Zn–Sr pair (neutral atoms, isolated), lowest electronic state found, interaction energy divided by the bare nuclear Coulomb repulsion by scalar-relativistic r²SCAN (remark: not checked against measurements) => φ(r = 0.6 Å) 0.0377, φ(r = 0.7 Å) 0.0242, φ(r = 0.8 Å) 0.0159, φ(r = 0.9 Å) 0.0109, φ(r = 1 Å) 0.00774, φ(r = 1.1 Å) 0.00559